Computed values

According to GGA-PBEsol, monoclinic CrRh5 in Cm has an average volume per atom of 13.1 Å³/atom. According to r2SCAN+D3(BJ), monoclinic In2Ga4Te3Se3 in Cm has an average volume per atom of 29.2 Å³/atom. According to PET-OMat-S (machine-learned potential), AgHg2AlSe4 in I-42m has an average volume per atom of 28.0 Å³/atom. At the PET-OMAD-S (machine-learned potential) level, Pb2CdSeTe2 in C2/m shows an average volume per atom of 29.5 Å³/atom. According to SG4, orthorhombic Mg5ZrTa3 in Imm2 has an average volume per atom of 20.2 Å³/atom. According to PET-OMat-S (machine-learned potential), SrB2C2 in P4/mbm has an average volume per atom of 12.0 Å³/atom. At the SevenNet-l3i5 (machine-learned potential) level, hexagonal HfV2B6 in P6/mmm shows an average volume per atom of 8.6 Å³/atom. According to r²SCAN, orthorhombic ordered In0.8Al0.2As0.4Sb0.6 in Imm2 has an average volume per atom of 31.2 Å³/atom.